Computed values

ZrCl4 [P2/c] by r²SCAN+rVV10 (remark: doubtful) → mean electron mass 3.23 m_e
Sr2ZrHfO6 [P4/mmm] by DFT (LDA) → mean electron mass 0.48 m_e
CdHgPBr [Pmm2] by DFT-PBEsol → mean electron mass 0.15 m_e
anatase-type tin dioxide, P = 9 GPa by DFT-PBEsol → mean electron mass 0.24 m_e; vs measured: SnO2 (P42/mnm) at ambient pressure: electron mass = 0.3 m_e (density-of-states)
bismuth trifluoride [Pm3̄m, No. 221] by PW91 → mean electron mass 0.44 m_e
Li₂NbO₆Ta [R3, No. 146], uniaxial [112̄0] strain of +2.4% by RPBE → mean electron mass 0.98 m_e
CaLa₂Te₄ [I4̄2d, No. 122] by DFT (r2SCAN) → mean electron mass 0.51 m_e
tetragonal lead titanate [P4mm, No. 99], P = 16 GPa by DFT (r2SCAN) (remark: doubtful) → mean electron mass 0.69 m_e
silver thiophosphate [Pmn2₁, No. 31], (001) biaxial strain, ε = +1.2% by DFT (LDA) → mean electron mass 0.22 m_e
Sr2ZrSnO6 [I4/m] by DFT-PBEsol → mean electron mass 0.51 m_e
Br₂Ca₄NSb [I4̄m2, No. 119], P = 4 GPa by DFT-PBEsol → mean electron mass 0.36 m_e
cubic perovskite magnesium titanate by PBE+U → mean electron mass 0.31 m_e
InN₃Y₂ [Immm, No. 71] by DFT-PBE → mean electron mass 0.38 m_e
Cd₄S₆Si [Cc, No. 9], shear strain of +1.5% between the [010] and [001] directions by DFT-PBEsol → mean electron mass 0.18 m_e
AgAl5S8 [F-43m] by DFT-PBE → mean electron mass 0.21 m_e
RbO4Cl [F-43m], -1.2% biaxial strain in the (001) plane by DFT-PBE → mean electron mass 0.59 m_e
Al₂BaHfO₆ [P2₁/m, No. 11] by DFT-PBE → mean electron mass 0.70 m_e
HfSiC2 [P3m1] by GLLB-SC → mean electron mass 0.83 m_e
MgS₃ [P4̄2₁m, No. 113] by DFT-PBEsol → mean electron mass 0.37 m_e
Cd₅Se₂Te₃ [I4̄m2, No. 119] by DFT-PBE → mean electron mass 0.05 m_e
GeHfO₈SiTi [Imm2, No. 44] by DFT-PBE → mean electron mass 0.58 m_e
PtS₄Sn [P3̄m1, No. 164] by rVV10 → mean electron mass 0.40 m_e
ScYO3 [R3c] by mBJ (remark: doubtful) → mean electron mass 2.21 m_e
AlGa₂InO₆ [R3, No. 146], (0001) biaxial strain, ε = -3% by DFT-PBEsol → mean electron mass 0.26 m_e
AlGa₃In₂N₆ [Cm, No. 8], uniaxial [100] strain of +1% by DFT (LDA) → mean electron mass 0.15 m_e
As₃Ga₅P₂ [Imm2, No. 44] by DFT-PBEsol → mean electron mass 0.06 m_e
Ga₄InN₅ [R3̄m, No. 166], (0001) biaxial strain, ε = -0.5% by DFT-PBEsol → mean electron mass 0.23 m_e
LuAP [R3̄, No. 148] by WC → mean electron mass 0.46 m_e
InAl3N4 [Cm] by DFT (r2SCAN) → mean electron mass 0.26 m_e
CdO₂Sn [P2₁/m, No. 11] by optB88-vdW → mean electron mass 0.44 m_e
CdMg₄O₅ [R3̄m, No. 166] by DFT-PBE → mean electron mass 0.39 m_e
K6TaNbO16 [C2], -3% biaxial strain in the (001) plane by DFT-PBE → mean electron mass 3.78 m_e